DFT results

DFT-r2SCAN run on Ta5N6 [P63/mcm], H trapped at a vacancy of N, H next to 4 Ta (remark: the real crystal is probably full of vacancies, unlike this ideal one) finished: lowest of the three local vibrational mode energies of H (host atoms fixed) = 67 meV, energy quantum of the second-highest of the three localised hydrogen vibrations with the host held fixed = 151 meV, energy of the highest of the three local vibrational modes of H in a frozen host lattice = 151 meV